Simulation summary

the surface reaction MoCl* + H* = Mo* + HCl* on the (321) facet of Mo was studied in optB88-vdW//rev-vdW-DF2 (remark: this method puts whole depositions too far uphill), where its reaction energy with each species adsorbed separately equals 2.72 eV.